Simulation summary

TaSn4S7Se3 (space group P3m1), neutral Se vacancy (site 2 of 3), 45-atom cell, from the pure elements
functional: PET-OMAD-S (machine-learned potential)
remark: doubtful: it includes the strain energy of another functional's geometry
E<sub>form</sub>: 1.2 eV

trigonal CdHg<sub>2</sub>Zn<sub>3</sub>S<sub>6</sub> (space group P3m1), neutral Cd self-interstitial (Cd<sub>i</sub>), pure-element reservoirs, 48-atom supercell
functional: rev-vdW-DF2
remark: doubtful: it includes the strain energy of another functional's geometry
E<sub>form</sub>: 1.0 eV

Pt3TeSSe4 (space group P3, no. 143), neutral platinum antisite on the selenium site (site 2 of 2), pure-element reservoirs, 27-atom supercell
functional: r2SCAN
remark: doubtful: it includes the strain energy of another functional's geometry
E<sub>form</sub>: 0.8 eV

trigonal InAlNSb (space group P3m1), neutral Sb-on-In antisite (Sb<sub>In</sub>) (3-fold site), pure-element reservoirs, 32-atom supercell
functional: SevenNet-0 (machine-learned potential)
E<sub>form</sub>: 0.9 eV

cubic MgTiPtPd (space group F-43m), neutral Pt-on-Mg antisite (Pt<sub>Mg</sub>), pure-element reservoirs, 32-atom supercell
functional: r2SCAN+rVV10+SOC
remark: doubtful: it includes the strain energy of another functional's geometry
E<sub>form</sub>: 0.4 eV

tetragonal SrNiSi (space group P4/nmm), neutral Ni self-interstitial (Ni<sub>i</sub>), pure-element reservoirs, 24-atom supercell
functional: AM05
remark: doubtful: it includes the strain energy of another functional's geometry
E<sub>form</sub>: 0.6 eV

tetragonal Mg<sub>2</sub>Si (space group P4/nmm), neutral O interstitial defect (O<sub>i</sub>), 24-site supercell, μ_Mg at the Mg-rich limit
functional: HSE06
remark: doubtful: it includes the strain energy of another functional's geometry
E<sub>form</sub>: -3.6 eV

tetragonal FeCoSn<sub>4</sub> (space group I422), neutral Co vacancy (V<sub>Co</sub>), pure-element reservoirs, 24-atom supercell
functional: vdW-DF-cx
remark: doubtful: it includes the strain energy of another functional's geometry
E<sub>form</sub>: 0.4 eV

trigonal WTi<sub>2</sub>C<sub>2</sub>Si (space group P3m1), neutral H interstitial defect (H<sub>i</sub>), pure-element reservoirs, 48-atom supercell
functional: HSE06
remark: doubtful: it includes the strain energy of another functional's geometry
E<sub>form</sub>: 0.6 eV

hexagonal Ti<sub>3</sub>C<sub>2</sub>As (space group P6<sub>3</sub>/mmc), neutral C vacancy (V<sub>C</sub>), pure-element reservoirs, 48-atom supercell
functional: r2SCAN
E<sub>form</sub>: 2.4 eV

tetragonal PdSi<sub>3</sub>P<sub>4</sub> (space group I-42m), neutral P-on-Si antisite (P<sub>Si</sub>) (site 1 of 2), pure-element reservoirs, 32-atom supercell
functional: rSCAN
remark: doubtful: it includes the strain energy of another functional's geometry
E<sub>form</sub>: 1.6 eV

tetragonal HfRuPtSi<sub>2</sub> (space group I-4m2), neutral Hf-on-Ru antisite (Hf<sub>Ru</sub>), pure-element reservoirs, 45-atom supercell
functional: MACE-MPA-0 (machine-learned potential)
E<sub>form</sub>: 1.1 eV